First-principles data

| Formula | Symmetry | Theory | Result |
|---|---|---|---|
| Ca2Pd2Cd | Immm | r2SCAN | average Bader volume of Ca 14.7 Å3; average Bader volume of Pd 28.8 Å3; average Bader volume of Cd 26.2 Å3 |
| Cu2CrF6 | Pnnm | r²SCAN+U | average Bader volume of Cu 10.9 Å3; average Bader volume of Cr 7.6 Å3; average Bader volume of F 13.9 Å3 |
| (SF3)(BF4) | Pnma | r²SCAN+rVV10 | average Bader volume of B 1.0 Å3; average Bader volume of S 8.5 Å3; average Bader volume of F 14.0 Å3 |
| Sr3MoN4 | Pbca | r2SCAN | average Bader volume of Sr 18.7 Å3; average Bader volume of Mo 11.9 Å3; average Bader volume of N 19.9 Å3 |
| YNpAs2 | P4/mmm | r2SCAN | average Bader volume of Y 16.0 Å3; average Bader volume of Np 22.0 Å3; average Bader volume of As 32.1 Å3 |
| SrRhGa3 | P63/mmc | r2SCAN | average Bader volume of Sr 18.3 Å3; average Bader volume of Rh 20.0 Å3; average Bader volume of Ga 20.5 Å3 |
| Nb12PtZn3 | Pmmm | r2SCAN | average Bader volume of Nb 16.9 Å3; average Bader volume of Pt 22.9 Å3; average Bader volume of Zn 16.2 Å3 |
| Ti2NiIr | Fmmm | r2SCAN | average Bader volume of Ti 9.6 Å3; average Bader volume of Ni 15.8 Å3; average Bader volume of Ir 22.3 Å3 |
| ZnSn3(P2O7)2 | P21/c | r2SCAN | average Bader volume of Zn 11.5 Å3; average Bader volume of Sn 21.3 Å3; average Bader volume of P 2.8 Å3; average Bader volume of O 15.4 Å3 |
| Y2NiCu4Ga3 | P-4m2 | r2SCAN | average Bader volume of Y 15.6 Å3; average Bader volume of Ni 15.6 Å3; average Bader volume of Cu 16.1 Å3; average Bader volume of Ga 17.4 Å3 |
| RbCoPu2S4 | Cmcm | r2SCAN | average Bader volume of Rb 26.1 Å3; average Bader volume of Co 13.4 Å3; average Bader volume of Pu 20.8 Å3; average Bader volume of S 28.7 Å3 |
| C26H22N2O10S2 | P-1 | r²SCAN+rVV10 | average Bader volume of C 10.0 Å3; average Bader volume of H 5.1 Å3; average Bader volume of O 17.7 Å3; average Bader volume of N 13.4 Å3; average Bader volume of S 5.1 Å3 |